[LDA] SnCuPd2 (space group P4/mmm, tetragonal), at 6 GPa: DOS near EF (about ±0.2 eV) = 0.386 states/eV per atom, ⟨vF⟩ = 6.992 10⁵ m/s